Simulation summary

zinc-blende SiGe (F-43m), interstitial Co, an ordered alloy, net spin 2 μB at charge +1 and 3 μB at charge 0
functional: r2SCAN meta-GGA
remark: such values missed their lab check
emission FWHM at 0 K for electron capture in charge state +1: 0.04 eV
spectral width of the emission at T = 0 K (h⁺ capture, initial q = 0): 0.04 eV

β-Ga2O3 (C2/m), vacancy of O next to interstitial H, on the O site with 3 Ga neighbours at a mean 1.91 Å, net spin 0 μB at charge +3 and 1 μB at charge +2, in a metastable form at charge +3
functional: HISS
remark: it has rearranged away from the named sites; one charge is never the lowest (negative U); the pair isn't bound at some charges; one vibration describes it poorly; the host also self-traps holes; such values missed their lab check
spectral width of the emission at T = 0 K (h⁺ capture, initial q = +2): 0.47 eV

elemental silicon, vacancy–Zn defect pair (Vac<sub>Si</sub>–Zn<sub>Si</sub>), spin state with total moment 0 μB for defect charge 0 and 1 μB for defect charge -1
functional: DD-r2SCAN
remark: it has rearranged away from the named sites; such values missed their lab check
emission FWHM at 0 K for electron capture in charge state 0: 0.06 eV
spectral width of the emission at T = 0 K (h⁺ capture, initial q = -1): 0.07 eV

4H-carborundum (P6<sub>3</sub>mc), vacancy–vacancy defect pair (Vac<sub>C</sub>–Vac<sub>C</sub>), on two quasi-cubic C lattice sites, total spin moment 0 μB in the 0 charge state and 1 μB in the -1 charge state
functional: r2SCAN meta-GGA
remark: such values missed their lab check
spectral width of the emission at T = 0 K (h⁺ capture, initial q = -1): 0.35 eV

α-quartz SiO2 (P3221), Zn on Si's site, net spin 1 μB at charge -1 and 0 μB at charge -2
functional: DD-r2SCAN
remark: such values missed their lab check
emission FWHM at 0 K for electron capture in charge state -1: 0.69 eV

monoclinic hafnium(IV) oxide, Se substituting for O, 3-coordinate O site, mean O–Hf bond length 2.08 Å, spin-only moments 1 μB (charge +3) and 0 μB (charge +2)
functional: r2SCAN meta-GGA
remark: it has rearranged away from the named sites; one charge is never the lowest (negative U); such values missed their lab check
emission FWHM at 0 K for electron capture in charge state +3: 0.47 eV

wurtzite GaN (P63mc), Mn on Ga's site next to a vacancy of Ga, net spin 1 μB at charge +2 and 2 μB at charge +1
functional: DD-r2SCAN
remark: the spin is unsure; may be a broken-symmetry spin state; such values missed their lab check
emission FWHM at 0 K for electron capture in charge state +2: 0.39 eV

indium gallium zinc oxide (P2/m), vacancy–Sn defect pair (Vac<sub>O</sub>–Sn<sub>Ga</sub>), cation-ordered structure, O site coordinated by 2 Ga + 2 Zn (mean distance 1.99 Å), total magnetic moment 1 μB for q = +2 and 0 μB for q = +1
functional: HSE06 hybrid DFT
remark: one charge is never the lowest (negative U); the pair isn't bound at some charges; such values missed their lab check
emission FWHM at 0 K for electron capture in charge state +2: 0.43 eV

monoclinic ZrO2 (P21/c), Re on Zr's site, net spin 0 μB at charge +3 and 1 μB at charge +2
functional: HISS
remark: such values missed their lab check
emission FWHM at 0 K for electron capture in charge state +3: 0.58 eV

zinc monoselenide, Ni substituting for Zn, spin state with total moment 2 μB for defect charge 0 and 1 μB for defect charge -1
functional: r2SCAN meta-GGA
remark: such values missed their lab check
spectral width of the emission at T = 0 K (h⁺ capture, initial q = -1): 0.15 eV

gallium monoarsenide, As vacancy defect, spin state with total moment 0 μB for defect charge +3 and 1 μB for defect charge +2
functional: HSE06 hybrid DFT
remark: one charge is never the lowest (negative U); such values missed their lab check
emission FWHM at 0 K for electron capture in charge state +3: 0.13 eV

beta-trisilicon tetranitride (P6<sub>3</sub>/m), vanadium substituting for Si, spin state with total moment 1 μB for defect charge 0 and 2 μB for defect charge -1
functional: HISS
remark: such values missed their lab check
emission FWHM at 0 K for electron capture in charge state 0: 0.66 eV
spectral width of the emission at T = 0 K (h⁺ capture, initial q = -1): 0.64 eV

aluminium nitride, Ni substituting for Al, spin state with total moment 2 μB for defect charge +1 and 3 μB for defect charge 0
functional: DD-r2SCAN
remark: such values missed their lab check
emission FWHM at 0 K for electron capture in charge state +1: 0.51 eV

hafnium zirconate (Pc), W substituting for Hf, spin state with total moment 2 μB for defect charge -2 and 1 μB for defect charge -3
functional: HISS
remark: one charge is never the lowest (negative U); the host also self-traps holes; such values missed their lab check
spectral width of the emission at T = 0 K (h⁺ capture, initial q = -3): 0.42 eV

α-Al2O3 (R-3c), Se on O's site, net spin 1 μB at charge +3 and 0 μB at charge +2, in a metastable form at charge +3
functional: HSE06 hybrid DFT
remark: one charge is never the lowest (negative U); such values missed their lab check
emission FWHM at 0 K for electron capture in charge state +3: 0.72 eV

diamond-cubic Ge (Fd-3m), Ag on Ge's site, net spin 1 μB at charge 0 and 2 μB at charge -1
functional: DD-r2SCAN
remark: the spin is unsure; such values missed their lab check
emission FWHM at 0 K for electron capture in charge state 0: 0.05 eV
spectral width of the emission at T = 0 K (h⁺ capture, initial q = -1): 0.04 eV